According to r²SCAN on HSE06 geometries, titanium replacing zirconium (Ti$_{Zr}$) in monoclinic ZrO$_{2}$ (No. 14) (charge -2, spin 1, about C1 symmetry, nucleus: O with 3 Zr at 2.11 to 2.19 Å and 1 Ti at 2.31 Å, 2.31 Å from the atom with the most spin) has an eQV_zz/h at the ¹⁷O nucleus of -0.82 MHz and a Voronoi atomic spin population ρ of 0.026 electrons.

According to PBEsol, wurtzite GaN with Li on 2.08% of the cation sites and Hf on 4.17% of the cation sites (stress-free, one quasi-random Ga45Hf2LiN48 cell) (remark: not checked against measurements) has a √(C$_{33}$^D/ρ) of 7.49 km s⁻¹.

At the scalar-relativistic MP2 level, a single gas-phase pair of neutral Nb and Ta atoms (head-on impact, CM-frame energies, lowest electronic state obtained) (remark: not checked against measurements; lacks spin-orbit coupling, which matters here; far from CCSD(T), as second order isn't enough) shows a minimum interatomic separation R$_{min}$ in a collision at 1 eV of 1.600 angstrom, a minimum interatomic separation R$_{min}$ in a collision at 3 eV of 1.567 angstrom, a minimum interatomic separation R$_{min}$ in a collision at 10 eV of 1.484 angstrom and a minimum interatomic separation R$_{min}$ in a collision at 30 eV of 1.347 angstrom.

At the ωB97X-D3(BJ) level, gaseous BHMeCl (name: chloro(methyl)borane) shows a q$_{Hirshfeld}$(B) of 0.17 e, a Hirshfeld net atomic charge of the lone H substituent at the central B of -0.05 e, a q$_{Hirshfeld}$(CH₃) of -0.04 e and a q$_{Hirshfeld}$(Cl) of -0.08 e.

At the r²SCAN+rVV10 level, a Cu adatom on a pseudomorphic monolayer of Ni on Cu(111) (remark: not checked against measurements; the added element's arrangement is assumed) shows a ΔE$_{hop}$, easy direction of 0.067 eV.

According to HSE06 (partly with r²SCAN force constants) + T-matrix and Boltzmann transport, bismuth replacing indium (Bi$_{In}$) in cubic InP (No. 216) (neutral charge state) (remark: the same calculation in r2SCAN missed its lab check; from a small supercell, whose images affect the defect strongly) has a defect concentration at which κ$_{latt}$(300 K) is 10% below its defect-free value of 5.4e+17 cm^-3 and a defect concentration at which κ$_{latt}$(300 K) is 50% below its defect-free value of 1.7e+19 cm^-3.

At the HSE06 ΔSCF on r²SCAN+rVV10 geometries level, a Mo atom (in C6MoO6; bonded to 6 C) of reacted Mo(CO)6 (turned into C6H2MoNO6 (with NH2 from the slab, on Si)) on amorphous Si$_{3}$N$_{4}$ surface with 4.3 NH$_{2}$ and 4.3 NH groups per nm² (adsorbate coverage of 0.86 per nm²) (remark: not checked against measurements; one small patch, and a learned potential made the glass; the surface is metastable, as it has a lower form; other products may be lower; less sure for a transition metal in a compound) shows a core-level Mo 3d5/2 binding-energy shift (relative to Mo bonded to 6 C in gaseous hexacarbonylmolybdenum) of -2.73 eV.

At the r²SCAN-D4/SMD//B3LYP-D4 level, the conversion of CH$_{3}$C(O)OOH and SiH(SiH$_{3}$)(OSiH$_{3}$)$_{2}$ to CH$_{3}$COOH and SiH(OSiH$_{3}$)$_{3}$ in an aqueous medium (undissociated species, c = 1 mol/L, pure H2O as implicit solvent only) (remark: checked against only a few measurements) shows a ΔG$_{rxn}$ at 25 °C of -534.7 kJ mol⁻¹.